According to PET-MAD-S 1.6 (machine-learned potential), CdHg3MgSe5 in Imm2 has a lowest zone-center optical phonon frequency (negative if imaginary) of 19.95 cm⁻¹.
At the HSE06 level, Ti2Mn2CSi2 in I4/mmm (remark: doubtful) shows a lowest zone-center optical phonon frequency (negative if imaginary) of 165.7 cm⁻¹.
At the PBEsol level, AlTa2Ti3C2 in P3m1 shows a lowest zone-center optical phonon frequency (negative if imaginary) of 52.21 cm⁻¹.
According to MACE-MPA-0 (machine-learned potential), Nb4Mn4Ni4GaSi3 in P-43m has a lowest zone-center optical phonon frequency (negative if imaginary) of 18.96 cm⁻¹.
At the PET-OMat-S (machine-learned potential) level, Pt7Ta in I4/mmm shows a lowest zone-center optical phonon frequency (negative if imaginary) of 78.60 cm⁻¹.
At the HSE06 level, ZnCuCoSr in R3m shows a lowest zone-center optical phonon frequency (negative if imaginary) of 69.06 cm⁻¹.
According to PET-OMat-S (machine-learned potential), Mo5Nb2 in R-3m has a lowest zone-center optical phonon frequency (negative if imaginary) of 165.9 cm⁻¹.
At the MACE-MPA-0 (machine-learned potential) level, SnCd4Se5 in R-3m shows a lowest zone-center optical phonon frequency (negative if imaginary) of 25.13 cm⁻¹.
At the MACE-MPA-0 (machine-learned potential) level, ErBaP2O8 in P-3m1 shows a lowest zone-center optical phonon frequency (negative if imaginary) of 35.68 cm⁻¹.
According to PET-OMAD-S (machine-learned potential), Pt4Pd5 in C2/m has a lowest zone-center optical phonon frequency (negative if imaginary) of 66.79 cm⁻¹.
At the SevenNet-l3i5 (machine-learned potential) level, Na2AlBSe4 in I-4 shows a lowest zone-center optical phonon frequency (negative if imaginary) of 54.13 cm⁻¹.
According to PET-OMat-S (machine-learned potential), Pb3ZnS4 in Pmm2 has a lowest zone-center optical phonon frequency (negative if imaginary) of -30.88 cm⁻¹.
According to EAM (force field), Ni5Co4Fe3 in P4/mmm has a lowest zone-center optical phonon frequency (negative if imaginary) of 105.3 cm⁻¹.
At the SevenNet-0 (machine-learned potential) level, CoNiSn6 in R-3 shows a lowest zone-center optical phonon frequency (negative if imaginary) of 12.35 cm⁻¹.
According to Stillinger-Weber (force field), Cd2Hg2SeTe3 in P3m1 has a lowest zone-center optical phonon frequency (negative if imaginary) of 31.44 cm⁻¹.
At the PET-OMat-S (machine-learned potential) level, Ag3AuZn in C2/c shows a lowest zone-center optical phonon frequency (negative if imaginary) of 29.91 cm⁻¹.